Simulation summary

BeY₂O₄ in Pnma, no. 62 | PBEsol | bulk modulus K: 115 GPa